compound  symmetry  system  functional  remark  substitutional energy [eV]
cubic perovskite SrSiO3  -  substitutional Bi on the Si site, on 1 of 8 sublattice sites  rVV10  doubtful: it includes the strain energy of another functional's geometry  4.15
CoPt6In  Pmmm  substitutional Pd on the Co site, on 1 of 4 sublattice sites  MACE-MPA-0 (machine-learned potential)  -  0.06